Simulation summary

Task: estimate the PBEsol result for Co3Au3Sn2 (Pm) (+2% uniaxial strain along [010], other dimensions held).
Answer: density of states within about 0.4 eV of the Fermi level 1.021 states/eV per atom, largest spin moment on one atom 1.236 μB, energy relative to the unstrained cell 4.194 meV/atom and uniaxial stress, positive in tension 4.021 GPa

Q: What does LDA give for CrVF6 (R-3, rhombohedral)?
A: The largest spin moment on one atom is 2.765 μB.

Task: estimate the r2SCAN result for a two-dimensional (2D) nanosheet of ordered In0.75Ga0.25Te (uniaxially strained by +1.5% along a shortest lattice vector).
Answer: lattice constant a 4.334 Å, lattice constant b 7.376 Å, mean distance to the nearest neighbour 2.739 Å, height between the outermost atoms 5.508 Å, shortest distance from Ga to its first shell of neighbours 2.637 Å and longest distance from Ga to its first shell of neighbours 2.735 Å

Task: estimate the r2SCAN result for ordered Cd0.375Zn0.625Se0.5Te0.5 (R3m, rhombohedral) (uniaxially strained by -0.75% along [0001]).
Answer: lattice constant a 4.284 Å, lattice constant c 84.05 Å, density 5.557 g/cm³, mean distance to the nearest neighbour 2.570 Å, shortest distance from Te to its first shell of neighbours 2.620 Å and longest distance from Te to its first shell of neighbours 2.813 Å

Task: estimate the PBEsol result for Cu2InBTe4 (I-4, tetragonal) (remark: doubtful).
Answer: electron effective mass 0.38 electron masses

Task: estimate the PBEsol result for Ti3Co2NiSi3 (Cm, monoclinic) (+1.5% biaxial (001) strain at constant perpendicular cell length).
Answer: density of states within about 0.2 eV of the Fermi level 0.656 states/eV per atom, energy relative to the unstrained cell 6.419 meV/atom and mean in-plane stress, positive in tension 4.908 GPa

Q: What does r2SCAN-L give for Sc3S4 (Cmmm)?
A: The formation energy is -2.15 eV per atom.

Task: estimate the CHGNet 0.3.0 (machine-learned potential) result for Mg4Zn3O7 (R3m, rhombohedral) (-4.5% biaxial (11-20) strain at constant perpendicular cell length).
Answer: energy relative to the unstrained cell 51.96 meV/atom and mean in-plane stress, positive in tension -21.32 GPa

Q: What does r2SCAN give for TaNb2Mo8 (C2/m) (+1% biaxial strain in the (001) plane)?
A: The volume is 16.4 Å³ per atom.

Task: estimate the PBEsol result for TiMo3W2PtIr (Pm, monoclinic).
Answer: volume 15.2 Å³ per atom

Q: What does LDA give for AgCu8 (I4/mmm, tetragonal) (remark: doubtful: it includes the strain energy of another functional's geometry)?
A: The formation energy is 0.07 eV per atom.

Q: What does r2SCAN give for Sr4Ni3AuIn4 (Pm, monoclinic)?
A: The formation energy is -0.39 eV per atom.